Simulation summary

one H₂S molecule on suspended graphene containing a single-ring six-atom hole, dissociated, with chemical bonding to the sheet by rev-vdW-DF2 on r²SCAN+rVV10 geometries (remark: one such state, which may not be the lowest) → size of the largest atomic moment that opposes the main one (in its PAW sphere) 0.52 μB, size of the largest atomic moment (in its PAW sphere) 0.52 μB
one He atom on free-standing monolayer H-phase MoS₂ with a single S → O substitution in the upper S layer, at the TS for diffusion through the layer by HSE06-D3(BJ) on r²SCAN+rVV10 geometries → size of the largest atomic moment that opposes the main one (in its PAW sphere) 0.76 μB, size of the largest atomic moment (in its PAW sphere) 0.78 μB, computed gap between the filled and empty levels at Γ (in a periodic sheet of 81 atoms) 1.51 eV
one O atom on free-standing graphene with a six-atom hole (one ring), where it lands by HSE06-D3(BJ) on r²SCAN+rVV10 geometries → size of the largest atomic moment that opposes the main one (in its PAW sphere) 0.57 μB, size of the largest atomic moment (in its PAW sphere) 0.57 μB